ordered MgSe0.8Te0.2(100) surface (I-4m2), 4.3 Å thin film by WC => electron affinity 2.95 eV
MgGaAs(100) surface (C2), 11.1 Å thin film by PBEsol => electron affinity 4.39 eV
Bi2SbGaTe6 (Pm), sheet, 2 layers by r2SCAN+rVV10 => electron affinity 4.95 eV
In2Al3PAs4(010) surface (Cm), 8.2 Å thin film by TM => electron affinity 4.07 eV
CsK2CdF5(010) surface (Immm), 9.6 Å thin film by LDA => electron affinity 3.67 eV
Bi3InSe6(100) surface (Cmc2_1), 11.5 Å thin film by PBEsol+D3(BJ) => electron affinity 3.54 eV
KLiCu2Cl4(001) surface (I222), 16.0 Å thin film by HSE06 => electron affinity 2.45 eV
BaTiO3(010) surface (C2/c), 10.8 Å thin film by PBEsol => electron affinity 1.82 eV [measured: BaTiO3 (P4mm): electron affinity = 3.82 eV]
Cs2VOF5(100) surface (I4mm), 6.2 Å thin film by optPBE-vdW => electron affinity 4.74 eV
SrCuBi(11-20) surface (P6_3/mmc), 4.6 Å thin film by GAM => electron affinity 3.02 eV
Ca4FeO5(001) surface (I4/m), 9.4 Å thin film by TASK => electron affinity 0.30 eV
CaYIr(110) surface (F-43m), 7.1 Å thin film by HSE06 => electron affinity 3.05 eV